Computed values

## hcp hafnium(0001), 17.7 Å slab
DFT (PBE) results
average nearest-neighbor distance: 3.047 Å
geometric slab thickness excluding atomic radii: 14.95 Å
separation of the closest pair of atoms: 2.998 Å